{"formula": "Cu3Au-type Ir3Ta", "xc": "hybrid DFT (HSE06)", "electronic DOS in a window of about ±0.2 eV centered on the Fermi energy [states/eV per atom]": 0.216, "mean Fermi speed [10⁵ m/s]": 8.345}
{"formula": "WCo5", "sg": "P-62m", "case": "on the lattice of CuCo5", "xc": "HISS", "remark": "doubtful: the cell isn't fully relaxed", "electronic DOS in a window of about ±0.2 eV centered on the Fermi energy [states/eV per atom]": 0.354, "electron spin polarization in an energy window around EF [%]": -27.61, "maximum site-projected spin moment [Bohr magnetons]": 2.058}
{"formula": "AlCuTi", "sg": "P4/nmm, tetragonal", "case": "on the lattice of VCuAl", "xc": "r2SCAN+SOC", "electronic DOS in a window of about ±0.2 eV centered on the Fermi energy [states/eV per atom]": 0.699}
{"formula": "α-VSr2O4", "sg": "I4/mmm, tetragonal", "case": "+0.8% biaxial strain in the (100) plane", "xc": "AM05", "electronic DOS in a window of about ±0.2 eV centered on the Fermi energy [states/eV per atom]": 0.322, "electron spin polarization in an energy window around EF [%]": 82.23, "maximum site-projected spin moment [Bohr magnetons]": 0.753}
{"formula": "ScY3C2Te2", "sg": "P3m1, trigonal", "xc": "hybrid DFT (HSE06)", "electronic DOS in a window of about ±0.2 eV centered on the Fermi energy [states/eV per atom]": 0.082}
{"formula": "TiF", "sg": "R-3m, rhombohedral", "case": "+1% biaxial strain in the (0001) plane", "xc": "rVV10", "remark": "doubtful: the average over energy may be far from the value at the Fermi level itself, and can even change the other way", "electronic DOS in a window of about ±0.2 eV centered on the Fermi energy [states/eV per atom]": 0.407, "mean Fermi speed [10⁵ m/s]": 1.263}
{"formula": "NiF3", "sg": "R-3c, rhombohedral", "case": "on the lattice of PdF3", "xc": "DFT (r2SCAN)", "electronic DOS in a window of about ±0.2 eV centered on the Fermi energy [states/eV per atom]": 0.168, "maximum site-projected spin moment [Bohr magnetons]": 1.046}
{"formula": "MnIrGa", "sg": "I4mm", "case": "on the lattice of MnCoGa", "xc": "HSE12s", "electronic DOS in a window of about ±0.2 eV centered on the Fermi energy [states/eV per atom]": 0.181, "electron spin polarization in an energy window around EF [%]": 97.39, "maximum site-projected spin moment [Bohr magnetons]": 4.465}
{"formula": "ZrRuZn2", "sg": "P4/mmm", "case": "on the lattice of ZrRuAu2", "xc": "DFT (PBEsol)", "electronic DOS in a window of about ±0.2 eV centered on the Fermi energy [states/eV per atom]": 0.679, "unscreened plasma energy averaged over polarisation directions [eV]": 5.544, "free-carrier plasma energy in the ab plane [eV]": 5.933, "c-axis Drude plasma frequency [eV]": 4.670, "product of resistivity and electron mean free path, averaged over directions [10⁻¹⁶ Ω m²]": 8.997, "(ρλ)_ab [10⁻¹⁶ Ω m²]": 7.880}
{"formula": "hexagonal Sb2Te", "sg": "P-3m1", "xc": "DFT (r2SCAN)", "electronic DOS in a window of about ±0.2 eV centered on the Fermi energy [states/eV per atom]": 0.071}
{"formula": "PbPt2Sc", "sg": "Fm-3m, cubic", "xc": "hybrid DFT (HSE06)", "electronic DOS in a window of about ±0.2 eV centered on the Fermi energy [states/eV per atom]": 0.400, "mean Fermi speed [10⁵ m/s]": 8.448, "shear modulus (VRH average) [GPa]": 14.33, "Young's modulus (Voigt–Reuss–Hill average) [GPa]": 41.51, "c11 [GPa]": 134.4, "c12 [GPa]": 132.8}
{"formula": "CrAu3", "sg": "Pm-3m", "xc": "SCAN", "electronic DOS in a window of about ±0.2 eV centered on the Fermi energy [states/eV per atom]": 0.358, "mean Fermi speed [10⁵ m/s]": 5.913, "electron spin polarization in an energy window around EF [%]": -5.90, "maximum site-projected spin moment [Bohr magnetons]": 3.989}
{"formula": "AgZrHf2", "sg": "P4/mmm, tetragonal", "xc": "DFT (r2SCAN)", "electronic DOS in a window of about ±0.2 eV centered on the Fermi energy [states/eV per atom]": 0.750, "mean Fermi speed [10⁵ m/s]": 3.017, "unscreened plasma energy averaged over polarisation directions [eV]": 3.227, "free-carrier plasma energy in the ab plane [eV]": 3.429, "c-axis Drude plasma frequency [eV]": 2.777, "product of resistivity and electron mean free path, averaged over directions [10⁻¹⁶ Ω m²]": 17.93}
{"formula": "Al5PtWTi", "sg": "Pmm2, orthorhombic", "xc": "r2SCAN+rVV10", "electronic DOS in a window of about ±0.2 eV centered on the Fermi energy [states/eV per atom]": 0.500}
{"formula": "Heusler GaMnCo2", "case": "+1% biaxial strain in the (111) plane", "xc": "vdW-DF-cx", "electronic DOS in a window of about ±0.2 eV centered on the Fermi energy [states/eV per atom]": 0.607, "mean Fermi speed [10⁵ m/s]": 1.841, "electron spin polarization in an energy window around EF [%]": 70.23, "maximum site-projected spin moment [Bohr magnetons]": 2.723, "observed": "unstrained GaMnCo2 (L21, Fm-3m): ordered moment 3 μB (for Mn)"}
{"formula": "Cu3Ru", "sg": "Pmmm, orthorhombic", "case": "on the lattice of RuIr3", "xc": "TM", "remark": "doubtful: the cell isn't fully relaxed", "electronic DOS in a window of about ±0.2 eV centered on the Fermi energy [states/eV per atom]": 0.965, "mean Fermi speed [10⁵ m/s]": 3.047}
{"formula": "Mo4WRu3", "sg": "P4/mmm", "xc": "DFT (PBEsol)", "electronic DOS in a window of about ±0.2 eV centered on the Fermi energy [states/eV per atom]": 1.257}
{"formula": "TiYSe", "sg": "P4/nmm, tetragonal", "xc": "rSCAN", "electronic DOS in a window of about ±0.2 eV centered on the Fermi energy [states/eV per atom]": 0.411, "electron spin polarization in an energy window around EF [%]": -38.37, "maximum site-projected spin moment [Bohr magnetons]": 0.734}
{"formula": "CaCuIn2", "sg": "Cmcm", "case": "at 1 GPa", "xc": "DFT (r2SCAN)", "electronic DOS in a window of about ±0.2 eV centered on the Fermi energy [states/eV per atom]": 0.277}
{"formula": "PtMgSrGe2", "sg": "I-4m2, tetragonal", "case": "+1.5% biaxial strain in the (001) plane", "xc": "BEEF-vdW", "electronic DOS in a window of about ±0.2 eV centered on the Fermi energy [states/eV per atom]": 0.373, "total energy per atom referenced to zero strain [meV atom⁻¹]": 3.017, "mean biaxial stress (tension positive) [GPa]": 1.490}
{"formula": "D022 Pd3Ta", "case": "+1.5% biaxial strain in the (001) plane", "xc": "TM", "electronic DOS in a window of about ±0.2 eV centered on the Fermi energy [states/eV per atom]": 0.370, "mean Fermi speed [10⁵ m/s]": 5.179, "total energy per atom referenced to zero strain [meV atom⁻¹]": 6.801, "mean biaxial stress (tension positive) [GPa]": 4.660}
{"formula": "ZrHf3CN3", "sg": "Pmmm, orthorhombic", "xc": "hybrid DFT (HSE06)", "electronic DOS in a window of about ±0.2 eV centered on the Fermi energy [states/eV per atom]": 0.231}
{"formula": "La2AsSe", "sg": "P4/mmm", "xc": "hybrid DFT (HSE06)", "electronic DOS in a window of about ±0.2 eV centered on the Fermi energy [states/eV per atom]": 0.296, "mean Fermi speed [10⁵ m/s]": 8.363, "shear modulus (VRH average) [GPa]": 43.15, "Young's modulus (Voigt–Reuss–Hill average) [GPa]": 108.3, "c11 [GPa]": 127.2, "c12 [GPa]": 70.07}
{"formula": "Rh2Mo", "sg": "Immm, orthorhombic", "xc": "r2SCAN-L", "electronic DOS in a window of about ±0.2 eV centered on the Fermi energy [states/eV per atom]": 1.111, "mean Fermi speed [10⁵ m/s]": 3.764}
{"formula": "ordered W0.5Mo0.5Ru", "sg": "Cmmm, orthorhombic", "case": "on the lattice of WMoPt2", "xc": "DFT (r2SCAN)", "electronic DOS in a window of about ±0.2 eV centered on the Fermi energy [states/eV per atom]": 1.168, "mean Fermi speed [10⁵ m/s]": 4.467, "unscreened plasma energy averaged over polarisation directions [eV]": 8.503, "product of resistivity and electron mean free path, averaged over directions [10⁻¹⁶ Ω m²]": 4.531}
{"formula": "Cu3Au-type Pt3Hf", "case": "-1.5% biaxial strain in the (001) plane", "xc": "DFT (r2SCAN)", "electronic DOS in a window of about ±0.2 eV centered on the Fermi energy [states/eV per atom]": 0.058, "total energy per atom referenced to zero strain [meV atom⁻¹]": 9.336, "mean biaxial stress (tension positive) [GPa]": -6.363}
{"formula": "BiIn2Se", "sg": "R-3m, rhombohedral", "case": "on the lattice of In2BiTe", "xc": "optB86b-vdW", "electronic DOS in a window of about ±0.2 eV centered on the Fermi energy [states/eV per atom]": 0.496, "mean Fermi speed [10⁵ m/s]": 7.550}
{"formula": "Cu3AsTe2Se2", "sg": "C2, monoclinic", "xc": "DFT (PBEsol)", "electronic DOS in a window of about ±0.2 eV centered on the Fermi energy [states/eV per atom]": 0.362}
{"formula": "YLa3O", "sg": "Pm-3m, cubic", "case": "at 1 GPa", "xc": "hybrid DFT (HSE06)", "electronic DOS in a window of about ±0.2 eV centered on the Fermi energy [states/eV per atom]": 0.717}
{"formula": "InRuSc2", "sg": "P4/mmm, tetragonal", "xc": "MS2", "electronic DOS in a window of about ±0.2 eV centered on the Fermi energy [states/eV per atom]": 0.342}
{"formula": "Cu4NbIn", "sg": "F-43m, cubic", "xc": "vdW-DF2", "remark": "doubtful: a missing or small moment may come from starting with too little spin, or none", "electronic DOS in a window of about ±0.2 eV centered on the Fermi energy [states/eV per atom]": 1.215, "maximum site-projected spin moment [Bohr magnetons]": 0.000}
{"formula": "Ti8CN", "sg": "Fm-3m", "xc": "OFR2", "electronic DOS in a window of about ±0.2 eV centered on the Fermi energy [states/eV per atom]": 1.272}